First-principles data

According to DFT (PBEsol), adsorbed N* on the (100) facet of Cu [Fm-3m, no. 225] (unreconstructed, with the step along [011], on the vicinal (9 -1 1) surface with terraces 11.4 Å wide, one N per 7.6 Å of step, with N at the step, bonded to 2 Cu of the terrace, 2 Cu of the step's foot and 1 Cu beneath the surface) (remark: not checked against measurements; on a coarse k-mesh; may be a saddle) has an energy above its best site at the step of 0.24 eV.